Computed values

## pristine TiN(100) after an uptake of 11.2 H atoms nm⁻², recoil ejection of NH3 from the surface, kick along the outward normal to the group NH3 as a whole, which has 1 N-Ti bond to the surface and whose N lies 0.49 Å below the highest atom, 0.71 nm² cell at 0 K, one trajectory after a recoil of 1.129 eV
r2SCAN molecular dynamics results
remark: may be off, as the trajectory didn't conserve energy well
largest displacement in the slab (as the NH3 comes clear): 0.26 Å

## H/Si(110) (initially one H atop each surface Si) with 9.6 × 10¹⁴ cm⁻² of the H replaced by F, recoil ejection of SiF from the surface, kick along the outward normal to the group SiF as a whole, which has 3 Si-Si bonds to the surface and whose Si lies 1.34 Å below the highest atom, 1.25 nm² cell at 0 K, one trajectory after a recoil of 8.71 eV
r2SCAN molecular dynamics results
largest displacement in the slab (as the SiF comes clear): 0.56 Å